Computed values

With optB88-vdW//rev-vdW-DF2, we obtain for MoO(C6H6) adsorbed on Mo(110) precovered with 10.7 O per nm² (1.12 nm² cell) (remark: the same calculation in rev-vdW-DF2 missed its lab check on clean surfaces; the layer rearranges into a higher form than its reference, and a lower one may exist; the layer has a lower arrangement that the search missed; it binds differently on the clean surface) a change in adsorption energy from the clean surface (positive if weaker) of 0.98 eV.

With optB88-vdW//rev-vdW-DF2, we obtain for atomic O adsorbed on Ru(0001) precovered with 1.3 dmbd per nm² (1.59 nm² cell, dmbd: 2,3-dimethylbutadiene) (remark: the same calculation in rev-vdW-DF2 missed its lab check on clean surfaces; the clean surface's cell may differ in width) a change in adsorption energy from the clean surface (positive if weaker) of -0.07 eV.

With RPBE//rev-vdW-DF2, we obtain for NH2/Ir(111) with 3.1 acac nm⁻² preadsorbed (1.61 nm² cell, acac: acetylacetonate) (remark: the same calculation in rev-vdW-DF2 missed its lab check on clean surfaces; the layer rearranges into a lower form than its reference; the layer has a lower arrangement that the search missed; the search may have missed a lower arrangement of the layer; the clean surface's cell may differ in width) a change in adsorption energy from the clean surface (positive if weaker) of 0.92 eV.

With rev-vdW-DF2, we obtain for Rh(cyclo[CCHCHCHCH])(CO)2 adsorbed on Rh(111) precovered with 5.7 CO per nm² (1.57 nm² surface supercell) (remark: this method missed its lab check on clean surfaces; a ligand is bound by another atom than usual) a change in adsorption energy from the clean surface (positive if weaker) of 0.24 eV.